Q: What does DFT-r2SCAN give for CaO₆V₃ [No. 137]?
A: The ΔEf is -2.80 eV/atom.

Task: estimate the DFT-r2SCAN result for AlHoO₃ perovskite.
Answer: ΔEf -3.68 eV/atom

Q: What does DFT-r2SCAN give for Ni₃Si₄ [No. 12]?
A: The ΔEf is -0.36 eV/atom.

Task: estimate the r2SCAN+rVV10 result for Nd₂SSi [No. 141].
Answer: ΔEf -1.61 eV/atom

Q: What does r2SCAN+D4 give for hexagonal Sb2Te [P-3m1]?
A: The ΔEf is -0.06 eV/atom.

Q: What does r2SCAN+rVV10 give for Cd₂RhTb [No. 63]?
A: The ΔEf is -0.52 eV/atom.

Task: estimate the DFT-r2SCAN result for Cu₂SnTe₄Tl₂ [No. 42].
Answer: ΔEf -0.23 eV/atom

Task: estimate the r2SCAN+rVV10 result for Ag₂HgS₂Se₂Si [No. 5].
Answer: ΔEf -0.35 eV/atom

Q: What does DFT-r2SCAN give for CoFe₂PdPt₄ [No. 99]?
A: The ΔEf is -0.24 eV/atom.

Task: estimate the DFT-r2SCAN result for SrAgHf7O16 [P1].
Answer: ΔEf -3.42 eV/atom

Q: What does DFT-HSE06 give for CdMgSe₂ [No. 33]?
A: The ΔEf is -1.09 eV/atom.

Task: estimate the DFT-r2SCAN result for MgSi [No. 63].
Answer: ΔEf -0.01 eV/atom

Task: estimate the DFT-r2SCAN result for Zr6PtGa [P4/mmm].
Answer: ΔEf -0.40 eV/atom

Q: What does DFT-r2SCAN give for AsHgLiO₄ [No. 62]?
A: The ΔEf is -1.34 eV/atom.

Q: What does DFT-r2SCAN give for BCu₂InS₄ [No. 121]?
A: The ΔEf is -0.52 eV/atom.

Task: estimate the DFT-r2SCAN result for BiO₇Ti₈ [No. 65].
Answer: ΔEf -2.46 eV/atom